Simulation summary

crystal  space group  case  functional  near-Fermi-level density of states (DOS, window half-width ≈ 0.4 eV) [states/eV per atom]
ZnCuRh2Sc4  R-3m, No. 166  -  r2SCAN+D3(BJ)  0.587
Pd3RhGe4  Pm, No. 6  neutral Pd monovacancy (V(Pd)) (site 3 of 3), 32-atom cell  HSEsol  0.220